Computed values

EAM (force field) run on Al7Cu4Ni2Co2 [P3m1] finished: frequency of the lowest Γ-point optical mode (negative values denote imaginary frequencies) = 43.04 cm⁻¹